First-principles data

Task: estimate the r2SCAN with the coupling to phonons result for Sc$_2$InSe$_4$ [Cmcm, orthorhombic].
Answer: Sommerfeld constant from r2SCAN with any spin-orbit coupling correction included 6.68 mJ/(mol K²)

Q: What does r2SCAN with the coupling to phonons give for Mo$_3$GeB$_4$ [P$\bar{6}$m2, hexagonal] (spin-orbit: if heavy)?
A: The Sommerfeld constant from r2SCAN with any spin-orbit coupling correction included is 12.81 mJ/(mol K²).

Q: What does r2SCAN with the coupling to phonons give for Y$_3$CO [C2/m, monoclinic] (spin-orbit: if heavy)?
A: The Sommerfeld constant from r2SCAN with any spin-orbit coupling correction included is 7.88 mJ/(mol K²).

Task: estimate the r2SCAN with the coupling to phonons result for Nb4C3Cl2 [P-3m1] (spin-orbit: if heavy).
Answer: Sommerfeld constant from r2SCAN with any spin-orbit coupling correction included 12.09 mJ/(mol K²)